Calculated properties

r2SCAN+U run on CaNiSi₄O₁₀ (space group P2) finished: shortest Si–O distance = 1.59 Å, shortest Ni–O distance = 1.94 Å, shortest Ca–O distance = 2.33 Å
DFT-r2SCAN run on Y₂NbCo₂ intermetallic (space group Immm) finished: nearest-neighbour Co–Co distance = 2.36 Å, shortest Nb–Co distance = 2.48 Å, shortest Y–Co distance = 2.95 Å
r2SCAN+U run on strontium calcium iron oxide (SrCaFe₂O₅) (space group Pna2₁) finished: shortest Fe–O distance = 1.84 Å, shortest Ca–O distance = 2.32 Å, shortest Sr–O distance = 2.49 Å
r2SCAN+rVV10 run on rubidium gadolinium copper telluride (RbGd₂CuTe₄) (space group Cmcm) finished: shortest Cu–Te distance = 2.62 Å, shortest Gd–Te distance = 3.04 Å, shortest Rb–Te distance = 3.49 Å
DFT-r2SCAN run on Ca₅Au₄ intermetallic (space group P2₁/c) finished: nearest-neighbour Au–Au distance = 2.86 Å, shortest Ca–Au distance = 2.96 Å
DFT-r2SCAN run on Cs₃(BH₄)(B₁₂H₁₂) (space group P23) finished: shortest B–H distance = 1.19 Å, shortest Cs–H distance = 2.82 Å
DFT-r2SCAN run on AgCd₂(PO₄)₂ (space group P-1) finished: shortest P–O distance = 1.52 Å, shortest Ag–O distance = 2.12 Å, shortest Cd–O distance = 2.23 Å
DFT-r2SCAN run on YRh5As2 (space group Immm) finished: shortest Rh–As distance = 2.34 Å, shortest Y–As distance = 3.10 Å
r2SCAN+U+rVV10 run on manganese tin oxide (Mn₅SnO₁₂) (space group C2/m) finished: shortest Mn–O distance = 1.91 Å, shortest Sn–O distance = 2.05 Å
r2SCAN+rVV10 run on C2H6O2N4 (space group P21/c) finished: shortest H–N distance = 1.02 Å, shortest C–O distance = 1.24 Å
DFT-r2SCAN run on yttrium gallium sulfide (Y₃GaS₂) (space group Immm) finished: shortest Y–S distance = 2.78 Å, shortest Y–Ga distance = 2.84 Å
DFT-r2SCAN run on sodium chromium vanadium selenide (NaCrVSe₄) (space group Pm) finished: shortest V–Se distance = 2.42 Å, shortest Cr–Se distance = 2.51 Å, shortest Na–Se distance = 2.91 Å
r2SCAN+rVV10 run on CsH₃PO₃F (space group P2₁/c) finished: shortest H–O distance = 1.02 Å, shortest H–F distance = 1.04 Å, shortest H–P distance = 1.41 Å, shortest P–O distance = 1.51 Å, shortest Cs–F distance = 2.98 Å
DFT-r2SCAN run on CaMg2Zn2In2 (space group R-3m) finished: shortest Zn–In distance = 2.66 Å, shortest Mg–In distance = 3.00 Å, shortest Ca–Zn distance = 3.32 Å
r2SCAN+rVV10 run on silver copper mercury iodide (AgCuHgI₄) (space group P222) finished: shortest Cu–I distance = 2.60 Å, shortest Ag–I distance = 2.81 Å, shortest Hg–I distance = 2.83 Å
DFT-r2SCAN run on cubic antiperovskite Ca₃SiO finished: shortest Ca–O distance = 2.35 Å, shortest Ca–Si distance = 3.32 Å